HfWO₅ (space group No. 5) by PBEsol => electron effective mass 2.02 m_e